Computed values

Measurements on NiO (R-3m) find an ordered moment of 1.8 μB (NaCl type, rhombohedrally distorted, for Ni). Measurements on NiO (rocksalt, Fm-3m) find a hole mass of 6 m_e. At the HSE06 level, NiO (R-3m) shows a hole eff. mass (directional harmonic avg.) of 0.893 m_0 and a maximum site-projected spin moment of 1.667 μ_B.
According to PBEsol, GaIn2N5Sc2 (R-3m, No. 166) (remark: doubtful) has a hole eff. mass (directional harmonic avg.) of 0.650 m_0.
According to GLLB-SC, WAlO4 (C2/m) (-1.2% biaxial strain in the (001) plane) (remark: doubtful) has a hole eff. mass (directional harmonic avg.) of 6.226 m_0.
At the LDA level, AgH4Li3Se4 (P2, No. 3) shows a hole eff. mass (directional harmonic avg.) of 0.659 m_0.
According to r²SCAN, As2Li4Sr (R-3m, No. 166) has a hole eff. mass (directional harmonic avg.) of 0.395 m_0.
At the WC level, lithium hexafluoroantimonate (LiSbF6) (Fm-3m, No. 225) (remark: doubtful) shows a hole eff. mass (directional harmonic avg.) of 3.276 m_0.
According to LMBJ, Al2CaTe4 (I422, No. 97) has a hole eff. mass (directional harmonic avg.) of 0.553 m_0.
According to PBEsol, Ga2N3Sc (Amm2, No. 38) (lattice parameters set to ScAl2N3 values) has a hole eff. mass (directional harmonic avg.) of 0.375 m_0.
According to TM, Ca3PbSe4 (Imma) has a hole eff. mass (directional harmonic avg.) of 0.214 m_0.
At the r2SCAN+D3(BJ) level, C6H16Al2Cl4N2 (P-1, No. 2) shows a hole eff. mass (directional harmonic avg.) of 2.949 m_0.
At the r²SCAN level, BiLaNa2S4 (P-1, No. 2) (uniaxial ε_[001] = -3%, ε⊥ = 0) shows a hole eff. mass (directional harmonic avg.) of 1.016 m_0, a strain-induced change in total energy of 6.126 meV per atom and a uniaxial stress (+ tensile, − compressive) of -2.757 GPa.
At the r²SCAN level, Ca2F2Te (P-3m1, No. 164) (biaxially strained by -0.5% in the (11-20) plane) (remark: doubtful) shows a hole eff. mass (directional harmonic avg.) of 0.641 m_0.
At the PBEsol level, Ba2F6Zn (I4/mmm, No. 139) (remark: doubtful) shows a hole eff. mass (directional harmonic avg.) of 4.841 m_0.
According to r²SCAN, AgClGa2S3 (Cm, No. 8) (remark: doubtful) has a hole eff. mass (directional harmonic avg.) of 1.045 m_0.
At the PBEsol level, magnesium pyrovanadate (Mg2V2O7) (P-1, No. 2) (uniaxially strained by -0.5% along [010]) (remark: doubtful) shows a hole eff. mass (directional harmonic avg.) of 2.454 m_0.
At the HSE06+D3 level, As2SSe2 (R-3m, No. 166) (uniaxially strained by +1.2% along [11-20]) (remark: doubtful) shows a hole eff. mass (directional harmonic avg.) of 0.370 m_0.